amorphous 2:1:3 indium-gallium-zinc oxide, In atom (bonded to 5 O at 2.11 to 2.25 Å), non-defective cell, melt-quench realization 4 by HSE06 on r2SCAN geometries (remark: such values missed their lab check, which had only other elements; a learned potential made the glass) -> quadrupole coupling C_Q of ¹¹⁵In 222 MHz
prereaction complex for the insertion BBr3(g) + SiHCl(g) → BBr2SiHBrCl(g), singlet state by ωB97M-V//ωB97X-D3(BJ) (remark: not checked against measurements) -> enthalpy at 298 K relative to the separated reactants -81.7 kJ/mol